DFT results

The point defect Se_S in monoclinic Na2KPO3S (Cm, monoclinic) (substitution level 1/4) was studied in DFT-PBEsol, where its calculated largest energy gap near the Fermi level equals 3.735 eV and its calculated HOMO-LUMO gap equals 3.735 eV.

Within PBEsol+D3, a two-dimensional structure of orthorhombic SrO4Cl2 (Ccce, orthorhombic) (2-layer slab) is found to have a CBM depth below vacuum of 2.5 eV.

Zr substituting for Ti (12-fold site) in Ti4Ga2AlGe5 (C2) (1 in 16) was studied in DFT-PBEsol, where its ΔE_sub equals -0.5 eV.

The neutral point defect P_Li in monoclinic CoLiPO4 (C2/c, monoclinic) (42-site supercell, all Δμ = 0 relative to the elemental phases) was studied in DFT-PBEsol, where its formation energy E_f equals 6.0 eV.

A two-dimensional structure of MnAsSe4 was studied in DFT-PBEsol, where its near-Fermi-level density of states (DOS, window half-width ≈ 0.4 eV) equals 0.354 states/eV per atom, its spin polarization around the Fermi energy equals 0.15 % and its largest atomic spin magnetic moment equals 2.576 Bohr magnetons.

Hf4VN4 (I4/m) was studied in PET-OMat-S (machine-learned potential), where its heat of formation equals -1.5 eV atom⁻¹.

Within vdW-DF-cx, the (110) monoclinic TaGaSrO5 surface (C2/c, monoclinic) (t_film = 10.4 Å) is found to have a CBM depth below vacuum of 2.3 eV.

Within SevenNet-0 (machine-learned potential), a neutral Pd vacancy in PdMoP2 (P63/mmc) (32-atom cell, from the pure elements) is found to have a formation energy E_f of 0.8 eV.

The point defect Cd_Ga (site 2 of 7) in rhombohedral AlGa7P4As4 (R3m, rhombohedral) (14.3% Cd doping) was studied in TPSS (remark: doubtful: the k-mesh, or the interpolation on it, may be too coarse), where its total magnetic moment per cell equals 0.368 Bohr magnetons and its largest atomic spin magnetic moment equals 0.148 Bohr magnetons.

VIr3 (Pm-3m) was studied in optB86b-vdW, where its near-Fermi-level density of states (DOS, window half-width ≈ 0.4 eV) equals 0.706 states/eV per atom.

A (100) surface slab of AlZn2Cu5 (film thickness ca. 7 Å, Miller indices {110} in the underlying tetragonal lattice, Sn substitution at the outermost Al positions) was studied in DFT-HSE06 (remark: doubtful), where its near-Fermi-level density of states (DOS, window half-width ≈ 0.2 eV) equals 0.266 states/eV per atom.

Within DFT-PBEsol, the (001) monoclinic SnVS4 surface (P21/c, monoclinic) (t_film = 12.4 Å) is found to have a near-Fermi-level density of states (DOS, window half-width ≈ 0.2 eV) of 0.364 states/eV per atom, a spin polarization around the Fermi energy of 22.52 % and a largest atomic spin magnetic moment of 1.450 Bohr magnetons.